Formula & Symmetry & Method & Result \\
\hline
Ca2TaN3 (calcium tantalum nitride) & Cmce & HSE06 hybrid DFT & calculated smallest direct band-gap energy Eg,dir 2.96 eV; calculated band gap in the presence of spin-orbit coupling 2.96 eV; calculated smallest same-k valence-to-conduction gap with SOC 2.96 eV \\
barium gallate & Ama2 & GW (G₀W₀@r2SCAN) & calculated smallest direct band-gap energy Eg,dir 5.67 eV; QP renormalization factor Z_VBM 0.77; Z_CBM 0.85; calculated band gap in the presence of spin-orbit coupling 5.66 eV; calculated smallest same-k valence-to-conduction gap with SOC 5.66 eV \\
Cs2Cr(SO4)2·6H2O & P21/c & HSE06 hybrid DFT & calculated smallest direct band-gap energy Eg,dir 3.97 eV \\
Ta-Fe-Ni-Sn compound Ta2FeNiSn2 & I-42d & HSE06 hybrid DFT & calculated smallest direct band-gap energy Eg,dir 1.36 eV; calculated band gap in the presence of spin-orbit coupling 0.73 eV; calculated smallest same-k valence-to-conduction gap with SOC 1.33 eV \\